DFT results

Within HISS, TiMnTe4 (P-3m1) is found to have a highest spin moment of any atom of 4.125 μB.

SrHSCl (P63mc) was studied in HSE06+BSE, where its binding energy of the first direct exciton equals 1.236 eV and its refractive index at 589 nm including excitonic effects equals 1.885.

Within DFT-HSE06, MgSc2O (R3m) is found to have an enthalpy of formation of -1.47 eV/atom.

Within PET-MAD-S 1.6 (machine-learned potential), BaB2SiSe6 (P1) is found to have an enthalpy of formation of -0.78 eV/atom.